Simulation summary

At the r²SCAN level, Cu₈GeS₆(1 1 0) (space group No. 31) (remark: on (110), next to Cu) shows an energy of CH4's fragments side by side in r2SCAN of 1.45 eV.

At the r²SCAN level, HgCd₅O₆(1 0 1̄) (space group No. 12) shows a surface energy of 0.7 J/m².